HISS run on an O vacancy near the interface of amorphous La2O3 on amorphous SiO2, 2.4 Å into the amorphous La2O3 from interface 1 (remark: one site in one model; the glass itself may hold the carrier; a broken-symmetry spin state; the same calculation in HSE06 missed its lab check) finished: (-1/-2) charge transition level above the VBM of amorphous La2O3 = 5.24 eV
TASK run on near-interface oxygen vacancy in a-La2O3/a-HfO2, d = 2.3 Å from interface 1 into a-La2O3, local coordination 4 × La (remark: one site in one model; a metastable level in HSE06; includes a wider rearrangement of the stack; a lower structure may be missing; the same calculation in HSE06 missed its lab check) finished: (+2/+1) charge transition level above the VBM of amorphous La2O3 = 3.43 eV